Calculated properties

| crystal | system | theory | remark | result |
|---|---|---|---|---|
| α-cristobalite SiO₂(101) slab bearing 4.9 single silanols (≡Si-OH) per square nanometer of surface | band of the antisymmetric deformation of CH3 bonded to Si (6 modes per cell) at the reacting site before the step O-SiMe3* + GaMe3 → O-GaMe2* + SiMe4 (earlier: SiMe3(NMe2) binds at O-H and loses NMe2 as HNMe2), 1.6 nm² cell | r2SCAN+rVV10 | such values missed their lab check in r2SCAN+rVV10 | harmonic wavenumber (intensity-weighted mean) 1455 cm-1; harmonic wavenumber with D in place of H 1049 cm-1 |
| β-phase Si₃N₄ (0001) surface with areal densities of 6.0 NH₂/nm² and 6.0 NH/nm² | band of the twist of BH2 bonded to B and N (one mode per cell) at the reacting site after the step N-H* + B2H6 → N-B2H5* + H2, 1.5 nm² cell | rev-vdW-DF2 | such values missed their lab check in r2SCAN+rVV10; the product may have lower forms | harmonic wavenumber 895 cm-1 |
| Si(001)-(2×1):H surface (termination intact outside the sites involved) | band of the symmetric Ge-H stretch of GeH3 bonded to Si (one mode per cell) at the reacting site after the step Ge2H6(g) → GeH3* + GeH3* (at the two atoms of one dimer (bare Si and bare Ge)), 2.4 nm² cell | DFT (PBEsol) | the product may have lower forms | harmonic wavenumber 2056 cm-1 |
| HfO₂(1̄11) (monoclinic, hydroxylated, terminal OH 2.3/nm², bridging OH 2.3/nm²) | band of the Hf-O stretch of OH bonded to Hf (one mode per cell) at the reacting site before the step O-H* + TaCl5 → O-TaCl4* + HCl, 1.3 nm² cell | r2SCAN+rVV10 | such values missed their lab check in r2SCAN+rVV10; less sure, as it couples to atoms that were held | harmonic wavenumber 540 cm-1 |
| amorphous InGaZnO4 with 6.9 OH per nm² | band of the bend of OH bonded to two Zn (the lower in wavenumber of 2 such; one mode per cell) at the reacting site after the step O-H* + Si(OEt)4 → O-Si(OEt)3* + EtOH, 1.2 nm² cell | r2SCAN+rVV10 | such values missed their lab check in r2SCAN+rVV10; one small patch, and a learned potential made the glass; the product may have lower forms | harmonic wavenumber 834 cm-1; harmonic wavenumber with D in place of H 604 cm-1 |
| wurtzite gallium nitride | As replacing N adjacent to Be at an interstitial site (As_N–Beᵢ), charge +2, Cs symmetry, local vibrational mode: the highest of 7 | r2SCAN meta-GGA | may lie within the host's longitudinal optical band | harmonic wavenumber 781 cm-1 |
| TiN(111), with a full layer of O in the places of the next N | band of the symmetric Ti-O stretch of O bonded to three Ti (the lower in wavenumber of 2 such; 11 modes per cell), 0.9 nm² cell | rev-vdW-DF2 | such values missed their lab check in r2SCAN+rVV10; an idealized termination | harmonic wavenumber (intensity-weighted mean) 536 cm-1 |
| bare Ru(0001) | band of the antisymmetric deformation of CH3 bonded to C (4 modes per cell) at the reacting site before the step ZnEt* → Zn* + Et* (earlier: ZnEt2 dissociates at its bond to Et), 1.0 nm² cell | rev-vdW-DF2 | such values missed their lab check in r2SCAN+rVV10 | harmonic wavenumber (intensity-weighted mean) 1424 cm-1 |
| 2×1-reconstructed (100) face of germanium with each row consisting of identically oriented SH–Ge–Ge–H dimers | band of the Hf-Cl stretch of Cl bonded to Hf (the higher in wavenumber of 2 such; one mode per cell) at the reacting site after the step S-H* + HfCl4 → S-HfCl3* + HCl, 1.3 nm² cell | r2SCAN+rVV10 | the product may have lower forms | harmonic wavenumber 398 cm-1; harmonic wavenumber with D in place of H 398 cm-1 |
| OH/H-terminated GaAs(110) (one OH on each surface Ga, one H on each surface As) | band of the rock of CH3 bonded to Si (the highest in wavenumber of 3 such; 3 modes per cell) at the reacting site after the step O-H* + SiMe3(NMe2) → O-SiMe3* + HNMe2, 1.4 nm² cell | DFT (PBEsol) | the product may have lower forms | harmonic wavenumber (intensity-weighted mean) 828 cm-1 |